crystal, functional, remark, result
IrTa gate on a-HfO2, DFT-r2SCAN, a learned potential made the glass; this method failed a lab check: effective work function on HfO₂, effective work function 3.98 eV
AgGaTe2(110) (I-42d) covered by NbGa3(101) (I4/mmm), r2SCAN+rVV10, this method failed a lab check: work of separation, work of separation 1.40 J/m²
Cu(111) on HfO2(110) (polar orthorhombic hafnia structure), r2SCAN+rVV10, this method failed a lab check: a work of adhesion's change between two substrates, work of separation 1.30 J/m²; work of adhesion (at most twice the metal's surface energy) 1.30 J/m²; contact angle 107 degrees
As2Te3(100) (C2/m) covered by Ti2AlC(0001) (P63/mmc), r2SCAN+rVV10, this method failed a lab check: work of separation, work of separation 3.32 J/m²
"Im-3m Nb(110) on P-3m1 MgO2H2(0001), fit 2", r2SCAN+rVV10, this method failed a lab check: work of separation, work of separation 0.433 J/m²
SrSb2O6(11-20) (P-31m) covered by Hf(0001) (P63/mmc), r2SCAN+rVV10, this method failed a lab check: work of separation, work of separation 5.06 J/m²
Fe(110) on CaF2(111) (fluorite structure), r2SCAN+rVV10, -, spacing 2.34 Å
"a-SiO2/(Ac,Ti)O_x/a-HfO2 (Ac:Ti = 75:25 in the interlayer)", DFT-r2SCAN, a learned potential made the glass, threshold shift -0.487 V; added thickness 3.11 Å; energy per cation from its crystalline oxide -0.650 eV